First-principles data

| crystal | symmetry | theory | result |
|---|---|---|---|
| CsEu<sub>2</sub>F<sub>7</sub> | Cmmm | r2SCAN+rVV10 | volume 19 Å³ per atom |
| RbNaCoMnSe3 | P212121 | r²SCAN | density 4.17 g/cm³; energy above competing phases 36 meV/atom; cohesive energy 3.44 eV/atom |
| MoCo | P2<sub>1</sub>/m | GGA-PBEsol | density 10.06 g/cm³; energy above competing phases 152 meV/atom; states at Fermi level 0.90 per eV per atom |
| Sr<sub>3</sub>BiMnFeTa<sub>2</sub>O<sub>12</sub> | Cc | r²SCAN | net magnetic moment 0.0 μB per atom |
| LuMoGe | Cmcm | r²SCAN | density 10.33 g/cm³; energy above competing phases 221 meV/atom; cohesive energy 4.99 eV/atom; states at Fermi level 0.67 per eV per atom |
| Ti<sub>3</sub>Nb<sub>2</sub>Mn<sub>5</sub> | R-3m | r²SCAN | volume 15 Å³ per atom |
| CuFe3O6 | Ia-3 | r2SCAN+U | volume 10 Å³ per atom |
| Cr<sub>3</sub>SiTe<sub>4</sub> | Cmmm | r²SCAN | net magnetic moment 0.4 μB per atom |